Calculated properties

AlSc2In (Cmcm) / r2SCAN+rVV10+SOC / formation energy: -0.50 eV/atom
Ca2Ag3 (Immm) / r2SCAN+rVV10 / volume: 23.8 Å³/atom